With HSE06 hybrid DFT, we obtain for MgTiN2 (R-3m, rhombohedral) (pressure: 1.5 GPa) a lattice constant a of 2.992 Å, a lattice constant c of 14.86 Å, a density of 4.333 g/cm³, a mean distance to the nearest neighbour of 2.096 Å, a shortest distance from N to its first shell of neighbours of 2.065 Å and a longest distance from N to its first shell of neighbours of 2.189 Å. With r2SCAN+rVV10, we obtain for Ti2Pt (I4/mmm, tetragonal) a volume of 15.8 Å³/atom. With r2SCAN meta-GGA, we obtain for Sc2Ag2AlGa (Amm2, orthorhombic) a mean distance from Al to its 3 nearest neighbours of 2.591 Å. Calculations on ZrPt5 (Cmmm, orthorhombic) with MS-B86bl yield a computed band gap of 0.00 eV. With MS2, we obtain for GeNb2GaSb2 (P-4m2) a density of states within about 0.2 eV of the Fermi level of 0.342 states/eV per atom. Calculations on NaYBi2O6 (R3, rhombohedral) (cell parameters taken from NaScBi2O6) with HSE06 hybrid DFT yield a computed smallest direct gap of 2.187 eV. Calculations on LuPd (Pm-3m, cubic) (cell parameters taken from ScPd) with r2SCAN meta-GGA yield a density of states within about 0.2 eV of the Fermi level of 0.468 states/eV per atom and a mean Fermi velocity of 8.922 10⁵ m/s. With DSH+SOC, we obtain for RbIn2TlSe4 (P-6m2, hexagonal) (biaxially strained by -2% in the (10-10) plane) a computed smallest direct gap of 1.770 eV.